DFT results

1. C [Fd-3m]: B3LYP theoretical min. direct gap 7.508 eV [expt.: smallest direct gap 7.3 eV (diamond, 298 K)]
2. Ga2AlAsSb2 [Imm2, No. 44], +4.5% [001]/[100] shear strain: optB88-vdW strain energy 6.788 meV/atom, shear stress component 1.733 GPa
3. zirconium titanium molybdenum silicide (ZrTi2MoSi8) [C222, No. 21], uniaxial [001] strain of -2.4%: DFT (PBE) cell volume per atom 14.4 Å³ per atom
4. InGaSeTe [Fmmm, No. 69]: r2SCAN meta-GGA formation energy from the elements -0.46 eV atom⁻¹
5. PbSe [F-43m]: GW (G0W0@PBE) theoretical electronic band gap 1.07 eV [expt.: PbSe (halite, Fm-3m): band gap 0.27 eV]
6. β-HfMo2O8, biaxial ε∥ = -1%, (001) plane: DFT (PBEsol) strain energy 1.959 meV/atom, average in-plane normal stress (+ tensile, − compressive) -2.197 GPa
7. CoTiO3 [R-3]: PBE+U unit cell dimension a 5.104 Å, cell parameter along the c axis 14.02 Å [expt.: a = 5.068, c = 13.922 Å (ilmenite)]
8. Nb3CN2 [C2/m], -0.75% biaxial strain in the (001) plane: DFT (PBEsol) longest C bond length in the first coordination shell 2.192 Å, (001) out-of-plane strain 0.573 %
9. lead magnesium bromide (Pb2MgBr6) [P-3m1, No. 164]: DFT (PBE) cell volume per atom 31.9 Å³ per atom
10. tin germanide (SnGe) [P3m1, No. 156], biaxial ε∥ = +2.4%, (0001) plane: AM05 D(E) averaged from about 0.2 eV below to about 0.2 eV above EF 0.086 states/eV per atom
11. Au-Cu-In-Sn compound Au2CuInSn4 [Pmn2_1, No. 31]: DFT-LDA D(E) averaged from about 0.4 eV below to about 0.4 eV above EF 0.388 states/eV per atom
12. indium sulfide (InS), 2D form, uniaxial strain εxx = -2.4%, x ∥ shortest lattice vector: DFT (PBEsol) (remark: doubtful) mh* (harmonic average over directions) 2.791 m_e
13. TaNb2N3 [P21/m]: r2SCAN meta-GGA cell volume per atom 10.7 Å³ per atom
14. NaBi [P4/mmm]: r2SCAN meta-GGA D(E) averaged from about 0.2 eV below to about 0.2 eV above EF 0.356 states/eV per atom, ⟨vF⟩ 10.94 10⁵ m/s
15. cadmium bismuth oxide (Cd2Bi2O7) [Fd-3m, No. 227]: DFT (PBEsol) cell volume per atom 13.9 Å³ per atom
16. vanadium zirconium carbide (VZrC2) [P4/nmm, No. 129]: SevenNet-l3i5 (machine-learned potential) (remark: without LO-TO splitting) highest optical phonon frequency at Γ 806 cm-1